When Tl4V2O7 (thallium pyrovanadate) (P-3m1) is calculated with r2SCAN+rVV10, the formation energy from the elements is -1.88 eV/atom. We ran r2SCAN+rVV10 on SrTh3Ni4 (Pmmn) and found that its formation energy from the elements is -0.27 eV/atom. When Tb3Al6C6H2 (R-3m) is calculated with DFT-r2SCAN, the formation energy from the elements is -0.48 eV/atom. When Rb2BeSiO4 (F-43m) is calculated with DFT-r2SCAN, the formation energy from the elements is -2.63 eV/atom. We ran DFT-r2SCAN on CsAu(IO3)4 (I-4) and found that its formation energy from the elements is -0.38 eV/atom. We ran DFT-r2SCAN on Ca2ThZrSb2 (P-4m2) and found that its formation energy from the elements is -0.85 eV/atom. We ran DFT-r2SCAN on Sc2CO (R-3m) and found that its formation energy from the elements is -2.13 eV/atom. When LaEuAl4 (F-43m) is calculated with DFT-r2SCAN, the formation energy from the elements is -0.50 eV/atom. As measured, ThSi (Pnma) has a formation enthalpy of -126 kJ/mol (298 K). We ran DFT-PBE on FeB-type thorium monosilicide and found that its formation energy from the elements is -0.69 eV/atom. When Na16W5Mo3O32 (Cmm2) is calculated with DFT-r2SCAN, the formation energy from the elements is -2.30 eV/atom. We ran DFT-r2SCAN on RaAl2Ge2 (P-3m1) and found that its formation energy from the elements is -0.40 eV/atom. When Ca2MgAs2 (Cmc2_1) is calculated with r2SCAN+rVV10, the formation energy from the elements is -1.27 eV/atom. We ran r2SCAN+rVV10 on NbAs (niobium arsenide) (P-6m2) and found that its formation energy from the elements is -0.81 eV/atom. When Cs2Ni3RhAs4 (P-4m2) is calculated with DFT-PBE, the formation energy from the elements is -0.42 eV/atom. When Rb2Li3InS4 (Pmc2_1) is calculated with DFT-r2SCAN, the formation energy from the elements is -1.35 eV/atom. When Cs2NiCuAs2 (Pmc2_1) is calculated with DFT-r2SCAN, the formation energy from the elements is -0.41 eV/atom. When Nd2NiPd (Pnma) is calculated with DFT-r2SCAN, the formation energy from the elements is -0.54 eV/atom. We ran DFT-r2SCAN on Ca3Mg4Si4 (Pm) and found that its formation energy from the elements is -0.27 eV/atom. In the lab, CrN (Fm-3m) shows a formation enthalpy of -121 kJ/mol (298 K). We ran DFT-HSE06 on B1 chromium mononitride and found that its formation energy from the elements is -0.80 eV/atom. When Y2GaBr (P-3m1) is calculated with DFT-r2SCAN, the formation energy from the elements is -0.87 eV/atom. When MnIBr (P2/m) is calculated with r2SCAN+rVV10, the formation energy from the elements is -1.01 eV/atom. When Cs2Pt5GaP2 (I4/mmm) (spin-unpolarized) is calculated with r2SCAN+rVV10, the formation energy from the elements is -0.60 eV/atom. We ran DFT-r2SCAN on Gd3O4I (I-4m2) and found that its formation energy from the elements is -3.34 eV/atom. We ran DFT-r2SCAN on La2PtGe (P4/mmm) and found that its formation energy from the elements is -0.95 eV/atom.